Simulation summary

zirconium copper silicide (ZrCuSi2) (#129), in the ZrCuGe2 lattice by DFT (PBEsol) => N(E) within ~0.2 eV of E_F 0.432 states/eV per atom
InGeTe2 (R-3m), +1.5% biaxial strain in the (0001) plane by BEEF-vdW => N(E) within ~0.2 eV of E_F 0.495 states/eV per atom, mean carrier speed at the Fermi energy 6.536 10⁵ m/s, strain energy per atom 2.109 meV/atom, average of the two in-plane principal stresses (tension taken as positive) 0.729 GPa